Simulation summary

InYGe2O7 in C2, +2% biaxial strain in the (001) plane, other dimensions held / r2SCAN / energy relative to the unstrained cell: 10.14 meV/atom / mean in-plane stress, positive in tension: 5.836 GPa